Simulation summary

r2SCAN run on underdense amorphous InGaZnO4 of density 5.53 g/cm³, Ga atom (bonded to 4 O; 3.71 Å from the defect) at an O vacancy holding one H (charge +1; as H on metal; the missing O was bonded to 1 Ga and 2 Zn; nearest metals Ga at 1.7 Å, Zn at 1.8 Å, Zn at 2.4 Å, Zn at 3.3 Å and Zn at 3.4 Å) (remark: not checked against measurements; a learned potential made the glass; without the cell's charged background, about 0.2 eV higher per unit of positive charge; with the core hole its sign may differ) finished: initial-state chemical shift of the Ga 1s binding energy from its mean in the defect-free film = 0.06 eV, Ga 1s binding energy shift in the initial-state approximation, relative to the same atom without the defect = 0.04 eV